Calculated properties

Q: What does LAK on r2SCAN geometries give for an O atom (bonded to 1 In and 2 Ga; 3.69 Å from the defect) at interstitial H (charge +1; as a hydroxyl; nearest metals Ga at 2.6 Å, Ga at 2.6 Å, Ga at 2.7 Å, Ga at 3.1 Å and In at 3.3 Å) in amorphous In-Ga oxide (In:Ga = 1:2) (remark: such values missed their lab check; a learned potential made the glass; includes a lasting rearrangement of the glass)?
A: The ¹⁷O quadrupolar coupling constant C_Q is 4.65 MHz.

Q: What does PBE0-D3(BJ)/SMD//B3LYP-D4 with no outer waters give for the aqueous conversion of [Sn(C3H3O4)(H2O)3]⁺ (distorted seesaw, singlet, ligand bound by 1 carboxyl O, protonated at carboxyl O) to [Sn(C3H3O4)(H2O)4]⁺ (square pyramidal, singlet, ligand bound by 1 carboxyl O, protonated at carboxyl O) (balanced by liquid water; ligand, in any protonation state: malonate) (remark: not checked against measurements)?
A: The ΔG⦵ at 25 °C is 5.1 kJ/mol.

Q: What does HSE06 on r2SCAN geometries give for a Zn atom (bonded to 4 O; 2.33 Å from the defect) at an O vacancy holding two H (charge +2; as one H on metal and a hydroxyl; the missing O was bonded to 4 Zn; nearest metals Zn at 1.9 Å, Zn at 1.9 Å, Zn at 2.3 Å, Zn at 2.9 Å and Zn at 3.1 Å) in amorphous Ga-Zn-O with Ga:Zn = 1:5 (remark: such values missed their lab check; a learned potential made the glass)?
A: The ⁶⁷Zn quadrupolar coupling constant C_Q is 25.1 MHz.

Q: What does RPBE//rev-vdW-DF2 give for SiH3Cl* → SiH2Cl* + H* on Br-precovered, Si-terminated NbSi2(10-12) (6.5 Br/nm²) (surface cell area 1.53 nm²) (remark: the surface itself rearranges; the layer rearranges into a higher form than its reference, and a lower one may exist; getting through the layer probably has a higher barrier; it binds differently on the clean surface)?
A: The TS energy shift, covered minus clean surface, gas-referenced is 1.78 eV.

Q: What does PBE0-D3(BJ)/SMD//B3LYP-D4 give for Si–O bond cleavage in the low-k organosilicate cluster model Si(CH3)(OH)2–OSi(OH)3 by OH⁻ with N(CH3)4⁺ in aqueous solution (3 extra explicit H2O, [preassociated etchant] = 1 M, associative mechanism) (remark: this method missed its lab check; the change with temperature is unreliable)?
A: The log10 of the Eyring rate constant per bond (s⁻¹) at 80 °C and 1 M preassociated etchant is 1.4.

Task: estimate the r2SCAN+rVV10 on rev-vdW-DF2 geometries result for an ordered monolayer of the carboxylic acid C3H6O2 (R-COOH → RCOO* + ½ H2, R = ethyl) on bare Ta(110) substrate (packing density 4.35 molecules/nm², 1 per supercell) (remark: this kind of calculation missed its lab check; such changes were mostly too negative; a carboxylate has bent over, and binds through its carbon too).
Answer: work function change upon coating -1.81 eV

Q: What does HISS give for vanadium (V, which isn't a vacancy) on La's site in hexagonal La2O3 in P-3m1 (net spin 2 μB at charge 0 and 3 μB at charge -1) (remark: the host also self-traps holes; such values missed their lab check)?
A: The vertical emission energy for radiative capture of a hole by the defect in charge state -1 is 2.25 eV.

Task: estimate the PBEsol on r2SCAN geometries result for substitutional tin on an zirconium site in a-ZrB2 (average over sites) (remark: not checked against measurements; a learned potential made the glass; some hops differ from the host atom's; sites were chosen for an easy hop of the host's atom).
Answer: Eb(solute–V_Zr), neighbouring pair, positive for attraction 0.29 eV

Q: What does LAK ΔSCF on r2SCAN geometries give for a Ga atom (neighbours O at 1.86, 1.89, 1.89 and 1.93 Å; H at 1.82 Å; nearest metal Zn at 2.87 Å; 1.82 Å from the defect) at an O vacancy with two H 3.6 and 3.9 Å away (charge +2; as one H on metal and a hydroxyl; the missing O was bonded to 1 In and 3 Zn; the metals nearest to the vacant site are Zn at 1.7 Å, Zn at 2.2 Å, Zn at 2.2 Å, In at 2.5 Å and Zn at 3.0 Å) in a-InGaZnO (In:Ga:Zn = 2:1:3) (remark: not checked against measurements; a learned potential made the glass; without the cell's charged background, about 0.2 eV higher per unit of positive charge)?
A: The core-electron binding energy shift ΔCEBE of Ga 2p from the Ga mean in the defect-free film is -0.07 eV.

Q: What does HSE06 ΔSCF on r2SCAN geometries give for an In atom (with a share of the trapped electrons; neighbours O at 2.13, 2.27, 2.28, 2.34 and 2.43 Å; nearest metal In at 2.88 Å; 1.66 Å from the defect) at an O vacancy (charge 0; the missing O was bonded to 3 In; nearest metals In at 1.3 Å, In at 1.7 Å, In at 3.4 Å, Zn at 3.5 Å and In at 3.5 Å) in amorphous In-Zn-O with In:Zn = 2:1 (remark: not checked against measurements; a learned potential made the glass; the structure isn't a minimum in HSE06; it may ionize in a larger cell; includes a lasting rearrangement of the glass)?
A: The core-electron binding energy shift ΔCEBE of In 3d from the In mean in the defect-free film is -0.68 eV.

Q: What does rev-vdW-DF2 give for the reaction Ru(CH2CHCHCH2)(PhEt)* → Ru(CH2CHCHCH2)* + PhEt* on Ru(0001) precovered with 0.6 PhEt per nm² (1.59 nm² cell, PhEt: ethylbenzene) (remark: this method missed its lab check on clean surfaces' barriers; a bond is so stretched that an adsorbate may be little more than its pieces; the top lies below the separated reactants or products)?
A: The ETS − EIS, with the adsorbed reactant as initial state is -0.08 eV.

Task: estimate the HSE06 on r2SCAN geometries result for an O atom (bonded to 3 In and 1 Ga; to 4 In without the defect; 1.91 Å from the defect) at an O vacancy (charge +2; the missing O was bonded to 1 In and 2 Ga; nearest metals In at 2.3 Å, Ga at 2.3 Å, Ga at 2.4 Å, In at 2.9 Å and In at 3.4 Å) in amorphous In-Ga-Zn oxide (In:Ga:Zn = 3:2:1) (remark: such values missed their lab check; a learned potential made the glass; includes a lasting rearrangement of the glass).
Answer: ¹⁷O quadrupolar coupling constant C_Q -2.57 MHz